First-principles data

Within HSE06 ΔSCF on r2SCAN+rVV10 geometries, a surface Zr atom (bonded to 6 O, and to N of the adsorbate; 1.0 Å below the adsorbate-free surface's top heavy atom) beside the adsorbed product of the step O-H* + Zr(NMe2)4 → O-Zr(NMe2)3* + HNMe2 on hydroxylated monoclinic ZrO$_2$ (001) facet with 7.5 μ-OH groups per nm² (surface concentration Γ = 0.93 nm⁻²) (remark: its lab check passed, but had no case like this; the product may have lower forms; less sure for a transition metal in a compound) is found to have a core-level Zr 3d5/2 binding-energy shift (relative to the substrate's own line) of -0.13 eV. A Zr atom (in C11H24N3Zr; bonded to 3 N and 5 C, and to O of the surface) of reacted ZrCp(NMe2)3 (turned into C11H24N3Zr (with H from the slab, on O)) on amorphous Al2O3 with 7.2 OH per nm² (coverage 0.45 per nm²) was studied in HSE06 ΔSCF on r2SCAN+rVV10 geometries (remark: not checked against measurements; one small patch, and a learned potential made the glass; the surface is metastable, as it has a lower form; other products may be lower; less sure for a transition metal in a compound), where its core-level Zr 3d5/2 binding-energy shift (relative to Zr bonded to 3 N and 5 C in gaseous ZrCp(NMe2)3) equals 0.88 eV.